β-phase Ga$_{2}$O$_{3}$ (C2/m) doped on Ga sites to W/(W + Ga) = 2.5 at.% (9.5×10²⁰ W atoms/cm³), periodic array of neutral dopants, site beside 6 O, at the undoped r2SCAN lattice, no spin-orbit coupling
functional: r2SCAN
remark: not checked against measurements; dopant states pin the Fermi level, so the carrier count is an estimate
theoretical mean energy of the majority-spin W d level in the gap (above the valence band edge): 2.95 eV
theoretical bottom of the majority-spin W d level in the gap (above the valence band edge): 2.90 eV
theoretical top of the majority-spin W d level in the gap (above the valence band edge): 3.08 eV
filling of the majority-spin W d level in the gap: 100 %
share on W of the majority-spin W d level in the gap: 79 %